First-principles data

With r2SCAN+rVV10, we obtain for Na3LiGa4Te8 (P-4) a formation energy of -0.68 eV per atom.
With r2SCAN+rVV10, we obtain for Ac3CuCl3 (Pm-3m) a formation energy of -1.62 eV per atom.
Calculations on Sr5In4N2 (Immm) with r2SCAN+rVV10 yield a formation energy of -0.66 eV per atom.
Calculations on TaMoSe (P4/nmm) (no spin) with r2SCAN+D4 yield a formation energy of -0.32 eV per atom.
With DFT-r2SCAN, we obtain for barium monogermanide (Cmcm) a formation energy of -0.72 eV per atom.
Calculations on ThAu (Cmcm) with DFT-r2SCAN yield a formation energy of -0.67 eV per atom.
Calculations on Ca2HfTe4 (Cmmm) with DFT-r2SCAN yield a formation energy of -1.48 eV per atom.
With r2SCAN+rVV10, we obtain for SrLuCuTe3 (Cmcm) a formation energy of -1.36 eV per atom.
Calculations on Y5GaAl2Si7 (P-6m2) with DFT-r2SCAN yield a formation energy of -0.61 eV per atom.
With DFT-r2SCAN, we obtain for cubic perovskite CaMoO3 (Pm-3m) a formation energy of -2.52 eV per atom. In the lab, CaMoO3 (Pnma) shows a formation enthalpy of -1238 kJ/mol.
Calculations on K2HfTe3 (P63/mcm) with r2SCAN+rVV10 yield a formation energy of -1.16 eV per atom.
With DFT-r2SCAN, we obtain for Zn2BeSi2O7 (P-421m) a formation energy of -2.40 eV per atom.
With DFT-r2SCAN, we obtain for rock-salt ZrSe a formation energy of -1.17 eV per atom.
With r2SCAN+rVV10, we obtain for LaBiO2Se (Cmcm) a formation energy of -2.30 eV per atom.
With DFT-r2SCAN, we obtain for barium titanium oxide (Pnma) a formation energy of -3.40 eV per atom. Experiment gives BaTiO3 (P4mm) a formation enthalpy of -1659.8 kJ/mol (298 K).
With DFT-r2SCAN, we obtain for K2NiP2 (Cmcm) a formation energy of -0.35 eV per atom.
With DFT-r2SCAN, we obtain for Na4In2O (Cmmm) a formation energy of -0.63 eV per atom.
With r2SCAN+rVV10, we obtain for Hf2SnGeTe2 (P-4m2) a formation energy of -0.70 eV per atom.
Calculations on CaCdGe2N4 (I-4) with DFT-HSE06 yield a formation energy of -0.32 eV per atom.
With DFT-PBEsol, we obtain for BaPdH3 (Pm-3m) a formation energy of -0.56 eV per atom.
With r2SCAN+rVV10, we obtain for AgTaS2 (P63/mmc) a formation energy of -0.90 eV per atom.
With DFT-r2SCAN, we obtain for MoAlSi (Fdd2) a formation energy of -0.39 eV per atom.
Calculations on Sr3Sc2O5I2 (I4/mmm) with r2SCAN+rVV10 yield a formation energy of -3.18 eV per atom.
With r2SCAN+rVV10, we obtain for LaRhC2 (Amm2) a formation energy of -0.43 eV per atom.